First-principles data

PBEsol gives CsCl-type BeCo a lattice constant a of 2.565 Å, a mass density of 6.682 g/cm³ and an average nearest-neighbor distance of 2.222 Å. As measured, it has a = 2.61 Å (CsCl type, 298 K) and a density of 6.307 g/cm³ (X-ray density).